DFT results

Formula	Case	Functional	Remark	Result
SiCl₂I* dissociation into SiClI* and Cl* on the Si-terminated C49-TiSi₂(021) surface (a < c < b)	-	r2SCAN+rVV10//rev-vdW-DF2	the same calculation in rev-vdW-DF2 missed its lab check; the surface itself rearranges; a bond is so stretched that an adsorbate may be little more than its pieces; further bonds break past the saddle	Ea from the adsorbed reactant 0.05 eV
(CH₃)₃CNH₂* dissociation to (CH₃)₃CNH* + H* on PF₃/Mo(110) with 3.6 PF₃ species/nm²	slab area 1.12 × 10⁻¹⁴ cm² per cell	RPBE//rev-vdW-DF2	-	Ea from the adsorbed reactant 1.12 eV; change in transition-state energy from the clean surface, with both energies relative to the gas 0.29 eV
the reaction Ru(dmbd)(CO)3* → Ru(CH3C(CH2)C(CH2)CH2)(CO)3* + H* on Ru(10-15) precovered with 5.9 O per nm²	1.69 nm² cell, dmbd: 2,3-dimethylbutadiene	rev-vdW-DF2	this method missed its lab check on clean surfaces' barriers; the barrier may be too high, as the path starts above the reactants' lowest state; the layer rearranges into a higher form than its reference, and a lower one may exist; the search may have missed a lower arrangement of the layer	Ea from the adsorbed reactant 1.14 eV; transition-state level on the energy profile, with the gas-phase reactant as zero -2.09 eV
the reaction H2* → 2 H* on Ir(111) precovered with 2.9 PF3 per nm²	1.03 nm² cell	rev-vdW-DF2	this method missed its lab check on clean surfaces' barriers; a stray imaginary mode, so a lower structure may lie near; the saddle is mainly another motion than the bond's breaking	Ea from the adsorbed reactant 0.13 eV; reverse barrier height, Eb,rev, from products at infinite separation on the surface 0.97 eV; transition-state level on the energy profile, with the gas-phase reactant as zero 0.02 eV
the reaction cyclo[C(CH3)(SiH3)CHCHCHCH]* → cyclo[C(CH3)(SiH2)CHCHCHCH]* + H* on Si-terminated HfSi(210) (axes b < c < a)	-	RPBE//rev-vdW-DF2	-	Ea from the adsorbed reactant 0.48 eV; transition-state level on the energy profile, with the gas-phase reactant as zero -0.08 eV
reaction Ni(CH₂CHCH₂)₂* → Ni(CH₂CHCH₂)* + CH₂CHCH₂* on the Ni/Si termination of NiSi(111) precovered by H at 2.6 per nm²	slab area 1.16 × 10⁻¹⁴ cm² per cell	RPBE//rev-vdW-DF2	the layer rearranges into a higher form than its reference, and a lower one may exist	Ea from the adsorbed reactant 0.56 eV; transition-state level on the energy profile, with the gas-phase reactant as zero -0.11 eV; change in transition-state energy from the clean surface, with both energies relative to the gas 0.85 eV
the reaction PtF5* → PtF4* + F* on Pt(111)	-	RPBE//rev-vdW-DF2	-	Ea from the adsorbed reactant 0.59 eV
reaction HfCpNCl* → HfNCl* + (Cp)* on Hf/N-terminated HfN(100)	-	optB88-vdW//rev-vdW-DF2	the same calculation in rev-vdW-DF2 missed its lab check; the saddle has no imaginary mode on a rigid slab; close to its periodic image, so may depend on the cell's size; the barrier may be too low, as DFT didn't follow the whole path; DFT didn't follow the whole path	Ea from the adsorbed reactant 1.35 eV
SiH₂Cl₂* → SiHCl₂* + H* on Ni-precovered, Si-terminated NiSi₂(111) (15.6 Ni/nm²)	slab area 1.15 × 10⁻¹⁴ cm² per cell	r2SCAN+rVV10//rev-vdW-DF2	the same calculation in rev-vdW-DF2 missed its lab check on clean surfaces' barriers; an adsorbed state may be short-lived; it may split as it lands	Ea from the adsorbed reactant 0.10 eV
the reaction Rh(CH2CHCH)* → Rh* + CH2CHCH* on Rh(100)	-	RPBE//rev-vdW-DF2	-	Ea from the adsorbed reactant 0.40 eV
the reaction CH3N(CH3)CHCH2* → N(CH3)2* + CH2CH* on Al-terminated NiAl(100)	-	RPBE//rev-vdW-DF2	-	Ea from the adsorbed reactant 0.93 eV; transition-state level on the energy profile, with the gas-phase reactant as zero -0.30 eV
CNH₂* dissociation into NH₂* and C* on the Si-terminated Mo₅Si₃(110) surface	-	rev-vdW-DF2	this method missed its lab check	Ea from the adsorbed reactant 1.83 eV
the reaction CoCp2* → Co(Cp)* + (Cp)* on Co/Si-terminated CoSi(100) precovered with 6.4 Cl per nm²	1.56 nm² cell	r2SCAN+rVV10//rev-vdW-DF2	the same calculation in rev-vdW-DF2 missed its lab check on clean surfaces' barriers; includes a transfer of charge that depends on the cell, and is probably overstated; the energy of spin polarization is rev-vdW-DF2's; DFT didn't follow the whole path; the slab's lower magnetic state isn't used; may be off by tenths of an eV, from the treatment of spin	Ea from the adsorbed reactant 2.53 eV
Br loss from adsorbed ScBr₃ to give ScBr₂* and Br* on Al/Sc-terminated Al₃Sc(111) with 16.4 atoms/nm² of predeposited Al	slab area 1.16 × 10⁻¹⁴ cm² per cell	rev-vdW-DF2	this method missed its lab check on clean surfaces' barriers; the surface itself rearranges; the barrier may be too high, as the path starts above the reactants' lowest state	Ea from the adsorbed reactant 1.05 eV
the reaction H2* → 2 H* on Al/Ir-terminated IrAl(110) precovered with 11.7 H per nm²	1.02 nm² cell	rev-vdW-DF2	this method missed its lab check on clean surfaces' barriers	Ea from the adsorbed reactant 1.00 eV; reverse barrier height, Eb,rev, from products at infinite separation on the surface 1.89 eV; transition-state level on the energy profile, with the gas-phase reactant as zero 0.94 eV
elementary step CpAl(N(CH₃)₂)2* → CpAl(N(CH₃)₂)* + N(CH₃)₂* over RuAl(110) with mixed Al/Ru termination	-	RPBE//rev-vdW-DF2	an adsorbate's ring lies on the surface, and has nearly left its metal	Ea from the adsorbed reactant 1.17 eV
the reaction CH2NCH2* → CH2NCH* + H* on Al-terminated Ni2Al3(10-11)	-	rev-vdW-DF2	this method missed its lab check	Ea from the adsorbed reactant 0.74 eV
surface reaction MoBr₄_ad → MoBr₃_ad + Br_ad on Si-terminated MoSi₂(112) (tetragonal phase) in the presence of 7.3 coadsorbed H per nm²	slab area 1.24 × 10⁻¹⁴ cm² per cell	rev-vdW-DF2	this method missed its lab check on clean surfaces' barriers; the surface itself rearranges; the layer rearranges into a higher form than its reference, and a lower one may exist	Ea from the adsorbed reactant 0.05 eV; transition-state level on the energy profile, with the gas-phase reactant as zero -1.82 eV; change in transition-state energy from the clean surface, with both energies relative to the gas 1.11 eV
reaction Cu(dmap)2* → Cu(CH3N(CH3)CH2C(CH3)O)(dmap)* + H* on Al/Cu-terminated η2-CuAl(001) (axes b < c < a)	dmap: 1-dimethylamino-2-propoxide	r2SCAN+rVV10//rev-vdW-DF2	the same calculation in rev-vdW-DF2 missed its lab check; it probably has a faster way to split	Ea from the adsorbed reactant 2.11 eV; transition-state level on the energy profile, with the gas-phase reactant as zero -3.12 eV
the reaction Cu(P(CH3)3)(acac)* → Cu(CH3C(O)CHC(CH2)O)(P(CH3)3)* + H* on Al-terminated θ-CuAl2(001) precovered with 1.6 acac per nm²	1.83 nm² cell, acac: acetylacetonate	RPBE//rev-vdW-DF2	the surface itself rearranges; an adsorbed state may be short-lived; it may split as it lands	Ea from the adsorbed reactant 1.71 eV
splitting of CH₃C(CH₂)N* into CH₃CN* and CH₂* on the silicon-terminated (111) face of CoSi₂ already carrying 5.4 adsorbed nitrogen atoms per square nanometer	slab area 1.12 × 10⁻¹⁴ cm² per cell	optB88-vdW//rev-vdW-DF2	the same calculation in rev-vdW-DF2 missed its lab check on clean surfaces' barriers; the surface itself rearranges; the layer has a lower arrangement that the search missed; the barrier may be too high, as the path starts above the reactants' lowest state; may include a further rebuilding of the surface; the layer is metastable	Ea from the adsorbed reactant 2.57 eV